BaHfN<sub>4</sub>W in P2<sub>1</sub>/m by r²SCAN => cell volume per atom 16.8 Å³/atom